Simulation summary

BaAu2Bi2(103) surface (space group P21/m, no. 11); r2SCAN+rVV10 (remark: perhaps lowered by a distortion); surface energy: 0.66 J/m2
BaAg2GeTe4 (space group I222); HSE; mean atomic volume: 33.3 Å³ per atom
Zr2NiGa8 (space group P4/mmm); r²SCAN; minimum site-exchange energy of two unlike atoms: 1.76 eV
ordered Rb2Se0.5S0.5 (space group P4/mmm, no. 123); derived from HSE06, and from the study of self-trapping (r2SCAN+rVV10, with the carrier's self-interaction removed), with any spin-orbit correction; computed band gap (including any spin-orbit correction) minus the self-trapped hole level depth: 2.09 eV
Sr15Cu8ZnIr8O48 (space group P1, no. 1); r2SCAN+U; magnetization M: 0.00 μB/atom
BaAs2O6 (space group C2/c, no. 15); HSE; computed Eg^dir: 5.00 eV
V6Si5 (space group Ibam), (031) surface; r²SCAN; surface energy: 2.33 J/m2
Eu3Rh (space group Pnma); r²SCAN; G-modulus: 14 GPa; elastic modulus: 36 GPa
geikielite (MgTiO3); G0W0@r2SCAN, before the exciton; computed Eg (G0W0, no excitonic correction): 5.92 eV
SrCaNi2Zn2 (space group Pmc21); r²SCAN; magnetization M: 0.00 μB/atom
Sc2AsTe (space group R-3m, no. 166); r2SCAN+rVV10; elongation of the equilibrium morphology: 1.01; ECS flatness: 1; surface area fraction of the dominant form on the equilibrium crystal shape: 97 %; Wulff-shape surface energy Σγ_hkl A_hkl/ΣA_hkl: 0.743 J/m2; 5 nm particle formation energy: -1.375 eV/atom; degree of sphericity of the equilibrium crystal habit: 0.81
Ta3Ga2N (space group P4132, no. 213); GGA-PBEsol; magnetization M: 0.00 μB/atom
Rh4GeAs3 (space group Pm), (011) surface; the study of adsorption in HSE06+D4 (starting from r2SCAN's structures) (remark: on one of two sides that nearly tie); adsorption energy ΔE_H calculated with HSE06+D4: -0.18 eV; ΔE_ads(CO) at the HSE06-D4 level: -1.47 eV; E_ads(H) − E_ads(CO) (HSE06+D4): 1.29 eV
Hf2Ti3Si4 (space group P21/c, no. 14); r²SCAN; ΔHf: -0.91 eV/atom
CuSi2P3 (space group Cc, no. 9); HSE; computed Eg: 0.97 eV
Ce3Bi2S (space group P-3m1, no. 164); r²SCAN; ΔHf: -1.42 eV/atom
P4S6 (space group P21/m, no. 11); HSE; computed Eg: 2.88 eV
Zr3AsTe3 (space group P63/m, no. 176); r2SCAN+rVV10; ΔHf: -1.14 eV/atom
Ca3MgO4 (space group Cmmm), Rh on Mg's site; the study of a defect in HSE06 (with r2SCAN's lattice and size correction); donor ionisation energy EC − ED calculated with HSE06: 2.89 eV; HSE06 defect acceptor level above the VBM: 3.04 eV; distance of the deepest charge transition level from the closer band edge, calculated with HSE06: 2.76 eV
Pd3S8 (space group R-3, no. 148); r²SCAN; ΔHf: -0.23 eV/atom
Fe5Ga2Si(010) surface (space group C2/m, no. 12), slab: large; r²SCAN; Ead of F using r²SCAN: -1.129 eV
MgMnO(PO4) (space group Cc, no. 9); r2SCAN+U; D_calc: 3.62 g/cm3; formation energy with respect to competing phases: 46 meV atom⁻¹
MgAlSi(210) surface (space group Pnma, no. 62); r²SCAN (remark: on (210), N next to Al and Mg, H to Si); adsorption energy ΔE_ads of NH3 dissociated into neighboring fragments, calculated with r2SCAN: -0.98 eV
Pt7In (space group Fm-3m), (211) surface; r²SCAN; surface energy: 1.69 J/m2